Computed values

formula	space group	method	result
Ca3Au4Si2	C2/m	r2SCAN meta-GGA	states at the Fermi level per eV per atom of its element (Ca 3d) 0.29; states at the Fermi level per eV per atom of its element (Au 5d) 0.11; states at the Fermi level per eV per atom of its element (Si 3p) 0.80
FeNb₄S₈	P6₃/mmc, No. 194	r2SCAN meta-GGA	states at the Fermi level per eV per atom of its element (Fe 3d) 0.53; states at the Fermi level per eV per atom of its element (Nb 4d) 0.73; states at the Fermi level per eV per atom of its element (S 3p) 0.10
Ni₄RuAl₅	P4/mmm, No. 123	r2SCAN meta-GGA	states at the Fermi level per eV per atom of its element (Ni 3d) 0.55; states at the Fermi level per eV per atom of its element (Ru 4d) 0.66; states at the Fermi level per eV per atom of its element (Al 3p) 0.23
Mg₆Ag₂In	Immm, No. 71	r2SCAN meta-GGA	states at the Fermi level per eV per atom of its element (Ag 4d) 0.027; states at the Fermi level per eV per atom of its element (In 5s) 0.077; states at the Fermi level per eV per atom of its element (In 5p) 0.46
Au₂SnBi	Pmmn, No. 59	r²SCAN+rVV10	states at the Fermi level per eV per atom of its element (Au 5d) 0.093; states at the Fermi level per eV per atom of its element (Sn 5s) 0.081; states at the Fermi level per eV per atom of its element (Sn 5p) 0.46; states at the Fermi level per eV per atom of its element (Bi 6s) 0.023; states at the Fermi level per eV per atom of its element (Bi 6p) 0.53
La₃Ir₂Zn₄	C2/m, No. 12	r2SCAN meta-GGA	states at the Fermi level per eV per atom of its element (La 5d) 0.91; states at the Fermi level per eV per atom of its element (La 4f) 0.10; states at the Fermi level per eV per atom of its element (Ir 5d) 0.33; states at the Fermi level per eV per atom of its element (Zn 3d) 0.010
Pu₄Sb₂AsN₂	C2/m, No. 12	r2SCAN meta-GGA	states at the Fermi level per eV per atom of its element (N 2p) 0.027
RhPdPt	P3m1, No. 156	r2SCAN meta-GGA	states at the Fermi level per eV per atom of its element (Rh 4d) 1.79; states at the Fermi level per eV per atom of its element (Pd 4d) 0.96; states at the Fermi level per eV per atom of its element (Pt 5d) 1.14
Ta₂Ru₃Rh₃	Pmmm, No. 47	r2SCAN meta-GGA	states at the Fermi level per eV per atom of its element (Ta 5d) 0.40; states at the Fermi level per eV per atom of its element (Ru 4d) 1.20; states at the Fermi level per eV per atom of its element (Rh 4d) 0.62
Ca₂Pd₂Ga	C2/c, No. 15	r2SCAN meta-GGA	states at the Fermi level per eV per atom of its element (Ca 3d) 0.14; states at the Fermi level per eV per atom of its element (Pd 4d) 0.078; states at the Fermi level per eV per atom of its element (Ga 4s) 0.025; states at the Fermi level per eV per atom of its element (Ga 4p) 0.43
PdVTe₆	P-1, No. 2	r²SCAN+rVV10	states at the Fermi level per eV per atom of its element (Pd 4d) 0.21; states at the Fermi level per eV per atom of its element (V 3d) 0.73; states at the Fermi level per eV per atom of its element (Te 5s) 0.019; states at the Fermi level per eV per atom of its element (Te 5p) 0.35
V3Ni6Ga	P21/m	r2SCAN meta-GGA	states at the Fermi level per eV per atom of its element (V 3d) 1.14; states at the Fermi level per eV per atom of its element (Ni 3d) 0.63; states at the Fermi level per eV per atom of its element (Ga 4s) 0.038; states at the Fermi level per eV per atom of its element (Ga 4p) 0.18
Zr3Ru4In	R-3m	r2SCAN meta-GGA	states at the Fermi level per eV per atom of its element (Zr 4d) 0.33; states at the Fermi level per eV per atom of its element (Ru 4d) 0.37; states at the Fermi level per eV per atom of its element (In 5s) 0.089; states at the Fermi level per eV per atom of its element (In 5p) 0.30
Ca₂Pd₄AlSn₃	P-4m2, No. 115	r2SCAN meta-GGA	states at the Fermi level per eV per atom of its element (Ca 3d) 0.46; states at the Fermi level per eV per atom of its element (Pd 4d) 0.28; states at the Fermi level per eV per atom of its element (Al 3p) 0.56; states at the Fermi level per eV per atom of its element (Sn 5s) 0.045; states at the Fermi level per eV per atom of its element (Sn 5p) 0.63
ZrPd₈	I4/mmm, No. 139	r2SCAN meta-GGA	states at the Fermi level per eV per atom of its element (Zr 4d) 0.26; states at the Fermi level per eV per atom of its element (Pd 4d) 0.79
Sr₂InSn₂	C2/m, No. 12	r2SCAN meta-GGA	states at the Fermi level per eV per atom of its element (Sr 4d) 0.23; states at the Fermi level per eV per atom of its element (In 5s) 0.064; states at the Fermi level per eV per atom of its element (In 5p) 0.14; states at the Fermi level per eV per atom of its element (Sn 5s) 0.026; states at the Fermi level per eV per atom of its element (Sn 5p) 0.26